3C-SiC (F-43m) with As on 3.12% of the Si sites (1.5×10²¹ cm⁻³) (periodic array of neutral dopants, at the undoped r2SCAN lattice, no spin-orbit coupling) was studied in LAK on r²SCAN geometries (remark: not checked against measurements), where its rigid-band Fermi level above the CBM of the pristine host at the same electron density equals 0.627 eV and its g(E_F) of the undoped host in the rigid-band model at equal electron concentration equals 4e+21 per eV per cm³.
InGaZnO4 in the R3m structure with 25% Ti occupancy of the Ga positions (dopant density 3.1×10²¹ cm⁻³) (crystal with separate Ga and Zn layers, neutral dopants in a periodic supercell, undoped r2SCAN lattice parameters, without SOC) was studied in DFT-r2SCAN (remark: not checked against measurements; the band is ill-defined, so it's taken as rigid; dopant states pin the Fermi level, so the carrier count is an estimate), where its Fermi level position with respect to the conduction band edge (E_F − E_c) equals 1.442 eV.
In2O3 (Ia-3) with F on 2.08% of the O sites (9.5×10²⁰ cm⁻³) (periodic array of neutral dopants, at the undoped r2SCAN lattice, no spin-orbit coupling) was studied in DFT-r2SCAN (remark: not checked against measurements), where its rigid-band Fermi level above the CBM of the pristine host at the same electron density equals 1.207 eV and its g(E_F) of the undoped host in the rigid-band model at equal electron concentration equals 1.6e+21 per eV per cm³.
Within DFT-r2SCAN, InGaZnO4 in the R3m structure with 25% W occupancy of the In positions (dopant density 3.1×10²¹ cm⁻³) (crystal with separate Ga and Zn layers, neutral dopants in a periodic supercell, undoped r2SCAN lattice parameters, without SOC) (remark: not checked against measurements; dopant states pin the Fermi level, so the carrier count is an estimate) is found to have a Fermi level position with respect to the conduction band edge (E_F − E_c) of 0.910 eV.
Within HSE06 on r²SCAN geometries, Se-doped InAs (F-43m, 5.6×10²⁰ cm⁻³, 3.12% of As sites substituted) (periodic doping, neutral charge state, lattice vectors held at pristine r2SCAN+rVV10 values, SOC off) (remark: not checked against measurements; the sampled k-points may miss some valleys) is found to have an E_F − E_C (undoped host with the same number of electrons in jellium) of 1.378 eV.
Within LAK on r²SCAN geometries, InGaZnO4 in the R3m structure with 11.1% Zr occupancy of the In positions (dopant density 1.4×10²¹ cm⁻³) (crystal with separate Ga and Zn layers, neutral dopants in a periodic supercell, undoped r2SCAN lattice parameters, without SOC) (remark: not checked against measurements) is found to have a rigid-band Fermi level above the CBM of the pristine host at the same electron density of 1.309 eV and a g(E_F) of the undoped host in the rigid-band model at equal electron concentration of 2.1e+21 per eV per cm³.
ZnO (space group P63mc) with 2.08% F occupancy of the O sites (8.8×10²⁰ F atoms per cm³) (neutral dopants arranged periodically, fixed undoped r2SCAN cell, without spin-orbit interaction) was studied in TASK on r²SCAN geometries (remark: not checked against measurements), where its Fermi level position with respect to the conduction band edge (E_F − E_c) equals 0.975 eV.
GaN (space group P63mc) with 2.08% Sn occupancy of the Ga sites (9.2×10²⁰ Sn atoms per cm³) (neutral dopants arranged periodically, fixed undoped r2SCAN cell, without spin-orbit interaction) was studied in LAK on r²SCAN geometries (remark: not checked against measurements), where its E_F − E_C (undoped host with the same number of electrons in jellium) equals 1.137 eV.
Within TASK on r²SCAN geometries, the R3m phase of InGaZnO4 with fluorine impurities occupying 1.56% of the oxygen lattice sites (7.7×10²⁰ per cm³) (crystal with Ga and Zn in separate layers, periodic array of neutral dopants, site beside 1 Ga and 3 Zn, at the undoped r2SCAN lattice, site symmetry 3m, no spin-orbit coupling) (remark: not checked against measurements; another form is close in energy, and other methods may prefer it) is found to have a rigid-band Fermi level above the CBM of the pristine host at the same electron density of 0.918 eV and a g(E_F) of the undoped host in the rigid-band model at equal electron concentration of 1.5e+21 per eV per cm³.
Within LAK on r²SCAN geometries, Si-doped GaAs (F-43m, 3.4×10²⁰ cm⁻³, 1.56% of Ga sites substituted) (neutral dopants arranged periodically, fixed undoped r2SCAN cell, without spin-orbit interaction) (remark: not checked against measurements; the sampled k-points may miss some valleys) is found to have a Fermi level position with respect to the conduction band edge (E_F − E_c) of 0.507 eV.
heavily arsenic-doped 3C-SiC (F-43m, doping concentration 1.8×10²¹ cm⁻³, 3.7% C-site substitution) (neutral dopants arranged periodically, fixed undoped r2SCAN cell, without spin-orbit interaction) was studied in LAK on r²SCAN geometries (remark: not checked against measurements), where its Fermi level position with respect to the conduction band edge (E_F − E_c) equals 0.653 eV.
β-phase Ga2O3 (C2/m) at a doping level of 3.2×10²¹ cm⁻³ (Hf substituting for 8.33% of the Ga atoms) (neutral dopants periodically arranged on sites with 6-fold oxygen coordination, undoped lattice constants from r2SCAN, SOC omitted) was studied in LAK on r²SCAN geometries (remark: not checked against measurements), where its rigid-band Fermi level above the CBM of the pristine host at the same electron density equals 1.880 eV and its g(E_F) of the undoped host in the rigid-band model at equal electron concentration equals 3.6e+21 per eV per cm³.
P-doped 4H-SiC (P6₃mc, 1.3×10²¹ cm⁻³, 2.78% of C sites substituted) (ordered array of neutral impurities on hexagonal (h) sites, 4 nearest-neighbor Si, pure host's r2SCAN lattice, local symmetry 3m, spin-orbit coupling neglected) was studied in HSE06 on r²SCAN geometries (remark: not checked against measurements; another form is close in energy, and other methods may prefer it), where its E_F − E_C (undoped host with the same number of electrons in jellium) equals 0.384 eV.
Within TASK on r²SCAN geometries, ZnO:Si (P63mc, [Si] = 1.2×10²¹ cm⁻³, 2.78% of Zn sites) (neutral dopants arranged periodically, fixed undoped r2SCAN cell, without spin-orbit interaction) (remark: not checked against measurements) is found to have a rigid-band Fermi level above the CBM of the pristine host at the same electron density of 1.615 eV and a g(E_F) of the undoped host in the rigid-band model at equal electron concentration of 3e+21 per eV per cm³.
Within HSE06 on r²SCAN geometries, Te-doped InAs (F-43m, 6.25% of As sites substituted, 1.1×10²¹ cm⁻³) (periodic doping, neutral charge state, lattice vectors held at pristine r2SCAN+rVV10 values, SOC off) (remark: not checked against measurements; the sampled k-points may miss some valleys) is found to have a Fermi level position with respect to the conduction band edge (E_F − E_c) of 1.480 eV.
β-phase Ga2O3 (C2/m) at a doping level of 3.2×10²¹ cm⁻³ (Si substituting for 8.33% of the Ga atoms) (neutral dopants periodically arranged on sites with 4-fold oxygen coordination, undoped lattice constants from r2SCAN, SOC omitted) was studied in HSE06 on r²SCAN geometries (remark: not checked against measurements), where its rigid-band Fermi level above the CBM of the pristine host at the same electron density equals 1.933 eV and its g(E_F) of the undoped host in the rigid-band model at equal electron concentration equals 3.4e+21 per eV per cm³.
Within DFT-r2SCAN, ZnO (P63mc) with Sb on 6.25% of the Zn sites (2.6×10²¹ cm⁻³) (periodic array of neutral dopants, at the undoped r2SCAN lattice, site symmetry 1, no spin-orbit coupling) (remark: not checked against measurements; another form is close in energy, and other methods may prefer it; the Fermi level is uncertain) is found to have a Fermi level position with respect to the conduction band edge (E_F − E_c) of 1.147 eV.
InGaZnO4 in the R3m structure with 2.78% F occupancy of the O positions (dopant density 1.4×10²¹ cm⁻³) (crystal with Ga and Zn in separate layers, periodic array of neutral dopants, site beside 1 Ga and 3 Zn, at the undoped r2SCAN lattice, site symmetry m, no spin-orbit coupling) was studied in HSE06 on r²SCAN geometries (remark: not checked against measurements; another form is close in energy, and other methods may prefer it), where its rigid-band Fermi level above the CBM of the pristine host at the same electron density equals 1.329 eV and its g(E_F) of the undoped host in the rigid-band model at equal electron concentration equals 2e+21 per eV per cm³.
Sb-doped Si3Ge (P-4m2, 1.5×10²¹ cm⁻³, 12.5% of Ge sites substituted) (periodically doped ordered alloy, neutral impurities, r2SCAN cell parameters from before doping, excluding SOC) was studied in DFT-r2SCAN (remark: not checked against measurements; the sampled k-points may miss some valleys), where its Fermi level position with respect to the conduction band edge (E_F − E_c) equals 0.612 eV.
heavily antimony-doped 3C-SiC (F-43m, doping concentration 1.8×10²¹ cm⁻³, 3.7% Si-site substitution) (neutral dopants arranged periodically, fixed undoped r2SCAN cell, without spin-orbit interaction) was studied in TASK on r²SCAN geometries (remark: not checked against measurements), where its E_F − E_C (undoped host with the same number of electrons in jellium) equals 0.766 eV.
Within LAK on r²SCAN geometries, SiGe (F-43m) with Sb on 0.926% of the Ge sites (2.2×10²⁰ cm⁻³) (ordered alloy, periodic array of neutral dopants, at the undoped r2SCAN lattice, no spin-orbit coupling) (remark: not checked against measurements) is found to have a rigid-band Fermi level above the CBM of the pristine host at the same electron density of 0.103 eV and a g(E_F) of the undoped host in the rigid-band model at equal electron concentration of 3.3e+21 per eV per cm³.
Within DFT-r2SCAN, ZnO (space group P63mc) with 2.08% Zr occupancy of the Zn sites (8.8×10²⁰ Zr atoms per cm³) (neutral dopants arranged periodically, fixed undoped r2SCAN cell, without spin-orbit interaction) (remark: not checked against measurements) is found to have a rigid-band Fermi level above the CBM of the pristine host at the same electron density of 1.471 eV and a g(E_F) of the undoped host in the rigid-band model at equal electron concentration of 2.6e+21 per eV per cm³.
Within LAK on r²SCAN geometries, P-doped SiGe (F-43m, 3.7×10²⁰ cm⁻³, 1.56% of Ge sites substituted) (periodically doped ordered alloy, neutral impurities, r2SCAN cell parameters from before doping, excluding SOC) (remark: not checked against measurements) is found to have a Fermi level position with respect to the conduction band edge (E_F − E_c) of 0.135 eV.
Within DFT-r2SCAN, Se-doped InAs (F-43m, 6.6×10²⁰ cm⁻³, 3.7% of As sites substituted) (periodic doping, neutral charge state, lattice vectors held at pristine r2SCAN+rVV10 values, SOC off) (remark: not checked against measurements; the sampled k-points may miss some valleys) is found to have an E_F − E_C (undoped host with the same number of electrons in jellium) of 1.343 eV.